DFT results

At the TASK level, B_Si near the nitrided SiO2/4H-SiC(11-20) interface (1.9 Å into the 4H-SiC from interface 1) (remark: one site in one model; the same calculation in HSE06 missed its lab check) shows a transition level above valence band of 4H-SiC (0/-1) of 0.35 eV.
At the DFT-HSE06 level, the oxygen interstitial (O_i) in the vicinity of the Al2O3–4H-SiC(0001) interface (0.5 Å into the amorphous Al2O3 from interface 2, the C face, (000-1), of 4H-SiC against Al2O3, bonded to 3 Al at charge 0, bonded to 4 Al at charge -2) (remark: one site in one model; includes a wider rearrangement of the stack; the defect moves or rebonds away from this site; not converged with the cell's size; its depth differs with its charge; this method missed its lab check) shows a transition level above valence band of 4H-SiC (0/-2) of 1.23 eV, a transition level below conduction band of 4H-SiC (0/-2) of 1.91 eV, a transition level above valence band of amorphous Al2O3 (0/-2) of 3.46 eV and a transition level below conduction band of amorphous Al2O3 (0/-2) of 1.98 eV.